Compound	Case	Theory	Remark	Result
unsupported (101) thin film of I41/amd anatase TiO$_2$ with a thickness of 6 metal-atom layers	(2×1) surface supercell, unpassivated, 1 Ca_Ti + 1 V_O per 39 Å², dopants in the top cation layer	one-shot HSE06 on r2SCAN+rVV10 orbitals and geometries	not checked against measurements; one-shot gaps come out too wide in this compound; the k-mesh can miss a band edge	electron affinity (face near the dopants) 2.73 eV; electron affinity (far face) 4.23 eV; computed band gap (counting any surface states) 4.12 eV
freestanding (011)-oriented Hf$_{0.5}$Zr$_{0.5}$O$_2$ thin film 8 cation layers thick, cut from the ferroelectric orthorhombic Pca2_1 phase	polar c axis, layer-by-layer Hf/Zr ordering, no adsorbates	one-shot HSE06 on r2SCAN+rVV10 orbitals and geometries	not checked against measurements; it may have no barrier to the lower form; only metastable; the k-mesh can miss a band edge	electron affinity (from the bulk band edge, polarization's positive face) 0.33 eV; electron affinity (from the bulk band edge, polarization's negative face) 2.07 eV
slab model of the tetragonal HfO$_2$ (112) surface (P42/nmc, free-standing, 8 cation layers)	planes indexed using lattice constants 3.6, 3.6, 5.2 Å, after adsorption of 1 NH$_3$ on each face of the 36 Å² cell	r2SCAN+rVV10	not checked against measurements; it may have no barrier to the lower form; sensitive to the arrangement of H; only metastable; the k-mesh can miss a band edge	electron affinity (from the bulk band edge, face with the higher vacuum level) 2.29 eV; electron affinity (from the bulk band edge, face with the lower vacuum level) 2.22 eV
free-standing La$_2$O$_3$ (0001) thin film of 4 cation layers (hexagonal, P-3m1)	indexed on a 3.9 × 3.9 × 6.1 Å cell, 2×2 supercell, 3 O per face replaced by NH, per 53 Å² cell	one-shot HSE06 on r2SCAN+rVV10 orbitals and geometries	not checked against measurements; sensitive to the arrangement of H; the k-mesh can miss a band edge	electron affinity (from the bulk band edge, mean of both faces) 0.69 eV
substrate-free cubic CeO$_2$ film (Fm-3m fluorite phase, (111) orientation, 5 cation layers)	3 HF adsorbed on each surface per 51 Å² cell	one-shot HSE06 on r2SCAN+rVV10 orbitals and geometries	not checked against measurements; sensitive to the arrangement of H; one-shot gaps come out too wide in this compound; the k-mesh can miss a band edge	electron affinity (from the bulk band edge, mean of both faces) 4.05 eV
isolated slab of 10 cation layers cleaved from bulk rutile TiO$_2$ (P42/mnm) along the (001) plane	2 × (one O → 2 Cl) per face, 2×2 cell, 84 Å²	r2SCAN+rVV10	not checked against measurements; the k-mesh can miss a band edge	electron affinity (from the bulk band edge, mean of both faces) 5.91 eV
unsupported 12-cation-layer ZrO$_2$ (210) slab cleaved from the antipolar Pbca phase	10.1 x 5.3 x 5.1 Å reference cell for hkl, uncovered surfaces	r2SCAN+rVV10	not checked against measurements; the k-mesh can miss a band edge	electron affinity (from the bulk band edge, mean of both faces) 1.90 eV
a free-standing (100) film of 8 cation layers cut from rock salt (Fm-3m) GaN	2×2 cell, with 3 H2O taken up on each face per 36 Å² cell	r2SCAN+rVV10	not checked against measurements; it may have no barrier to the lower form; sensitive to the arrangement of H; only metastable; the k-mesh can miss a band edge	electron affinity (from the bulk band edge, mean of both faces) 3.70 eV